Ta5Pd2 in I4/mmm was studied in OFR2, where its energy of formation equals -0.2 eV/atom. Within HSE, Zr4GeSi in I422, no. 97 (-4.5% biaxial strain in the (100) plane) is found to have a volume of 18 Å³/atom. Within r²SCAN, SrRuIrAs2 in I-4m2 is found to have a phonon-limited resistivity at 300 K of 52 μΩ cm. Within r²SCAN, TiRhPt in Imm2, no. 44 is found to have a density of states within about 0.2 eV of the Fermi level of 0.952 states/eV per atom, a mean Fermi velocity of 2.819 10⁵ m/s, a Drude plasma energy (mean over directions) of 4.531 eV and a resistivity times mean free path, ρλ (mean over directions) of 10.59 10⁻¹⁶ Ω m². Within HSE, ScV2Ga4 in I4/mmm, no. 139 is found to have a volume of 15 Å³/atom. TiRhCu2 in P4/mmm, no. 123 was studied in WC, where its density of states within about 0.2 eV of the Fermi level equals 0.989 states/eV per atom and its mean Fermi velocity equals 2.256 10⁵ m/s. Within r²SCAN, CsBrF2 in R-3m (+0.75% biaxial strain in the (0001) plane) is found to have a strain normal to the (0001) plane of -0.407 %. K4NiSb2S8 in P-1, no. 2 (on the lattice of K4NiP2S8) was studied in GGA-PBEsol (remark: without LO-TO splitting), where its top optical phonon equals 394 cm-1. Within r²SCAN, Ag2HgGeS2Te2 in C2, no. 5 is found to have an energy of formation of -0.2 eV/atom. KAgZn3O4 in Cm, no. 8 (+2.4% biaxial strain in the (010) plane) was studied in HSE (remark: without LO-TO splitting), where its top optical phonon equals 578 cm-1. ZrRu3O8 in Immm, no. 71 was studied in GFN1-xTB (tight binding), where its volume equals 11 Å³/atom. Within r²SCAN, Cs2OsO2F4 in C2/m, no. 12 is found to have a density of 5.531 g/cm³, a mean distance to the nearest neighbour of 2.157 Å, a lattice constant a of 10.67 Å, a lattice constant b of 6.364 Å, a lattice constant c of 4.986 Å and a β of the conventional cell of 90.44 °. Ge4RuP4 in P1, no. 1 (+3% biaxial strain in the (001) plane) was studied in r²SCAN, where its calculated smallest direct gap equals 1.263 eV. Hg2Zn2SSe3 in R3m was studied in GGA-PBEsol, where its calculated band gap equals 0.0 eV. KNa2Au3SbAs in R3m, no. 160 was studied in HSE (remark: without LO-TO splitting), where its top optical phonon equals 224 cm-1. Within GGA-PBEsol, tetracobalt nitride (Co4N) in Pm-3m, no. 221 (-2% uniaxial strain along [111]) is found to have a volume of 10 Å³/atom. Within LDA, Ti2Sn in P63/mmc is found to have an energy of formation of -0.4 eV/atom. Zr3S5Te in P3m1, no. 156 (at 1.5 GPa) was studied in HSE06+D3(BJ), where its density of states within about 0.2 eV of the Fermi level equals 0.163 states/eV per atom. Within MS1, WTi3Si2Ge2 in Pmmm is found to have a density of states within about 0.2 eV of the Fermi level of 0.480 states/eV per atom. YScCTe in P6_3mc, no. 186 (on the lattice of YScCSe) was studied in GGA-PBEsol, where its mean distance to the nearest neighbour equals 2.483 Å and its mean distance from the Te site to its 6 nearest neighbours equals 2.874 Å. SrSnO3 in Cmcm was studied in HSE, where its calculated band gap equals 4.2 eV. When SrSnO3 (Pnma) is measured, the band gap is 4.0 eV (approximate value). W2Cr3Mo in Amm2 was studied in r²SCAN (remark: doubtful: the reference from which the result counts may be unsound), where its energy of formation equals 0.2 eV/atom. Sc4RuIr3 in I4/mmm, no. 139 was studied in PBEsol+DMFT, where its largest lasting moment of a d shell in the paramagnet equals 0.056 μB, its largest instantaneous moment of a d shell equals 1.417 μB and its mass enhancement of the quasiparticles equals 1.020. Within GGA-PBEsol, Tl3In5S4 in P3m1, no. 156 is found to have a bulk modulus of 29 GPa.